[r2SCAN+rVV10] Sb_2 on clean C54 TiSi2(001), lowest energy found, reactions with the surface allowed (remark: it reacts with the surface, and a lower structure may well be missing; the thin slab distorts; the surface is metastable, as it has a lower form): d_min(Sb-Sb) in the cluster = 3.30 Å, shortest bond length to surface Si = 2.57 Å, Σq_Bader over the cluster atoms = -0.76 e, net spin magnetisation of the cluster by Hirshfeld partitioning = 0.0 μB, cluster–substrate binding energy excluding the relaxation of the detached cluster (positive = bound) = 6.07 eV
[r2SCAN with semicore states] amorphous In-Ga-Zn oxide (In:Ga:Zn = 3:1:1), O atom (bonded to 2 In, 1 Ga and 1 Zn at 1.86 to 2.48 Å), defect-free, quenched sample 6 (remark: such values missed their lab check; a learned potential made the glass): C_Q(¹⁷O) = -3.24 MHz
[r2SCAN with a full core hole] a-GaZnO (Ga:Zn = 5:1), O atom (of those within 4 Å) whose 1s level changes most at an O vacancy (charge 0) (remark: such values missed their lab check; a learned potential made the glass; some sites include a lasting rearrangement of the glass): shift of the O K-edge absorption centroid relative to the same atom without the defect, mean over the 7 sites bonded to 3 Ga = -0.06 eV, defect-induced shift of the O K-edge XANES centroid for the same atom (mean of the 3 sites with 3 Ga + 1 Zn coordination) = -0.09 eV
[r2SCAN] Ni2Al3 [P-3m1], D513 structure, in shear on (11-20) along [0001], other stresses relaxed (remark: the indices depend on the axes' setting, which may be turned 180° about c from the usual one): stored elastic energy under 19.2% shear deformation = 139.7 meV per atom, stored elastic energy under 21% shear deformation = 161.9 meV per atom